At the r²SCAN level, TaAgBa₂O₅ [Cmmm, no. 65] shows a magnetization M of 0.00 μB/atom.

At the HSE06 level, Lu2SeS2 [P3121] shows a calculated band gap of 3.11 eV.

According to r²SCAN, the (20-1) surface of La(SeO3)F [P21/c] has a surface energy σ of 0.58 J m⁻².

According to r²SCAN, Si₃As₂O₉ [I4̄3m, no. 217] has a density of 3.48 g/cm³, an energy relative to the most stable decomposition products of 18 meV atom⁻¹ and a cohesive energy of 5.61 eV atom⁻¹.